DFT results

r2SCAN+rVV10 predicts that the ligand transfer O* + SiF4 → O-SiF3* + F*, which hands F to a top Si atom (originally bonded to 4 O) on a-SiO2 with free OH at 1.4 per nm² (simulation cell with a 1.45 nm² cross-section parallel to the surface) (remark: one patch of a glass that a learned potential made; the site is in a strained three-membered ring; the surface is metastable, as it has a lower form) has a bond length of the newly formed F–Si bond in the product state of 1.60 Å and a bond length of the newly formed Si–O bond in the product state of 1.60 Å.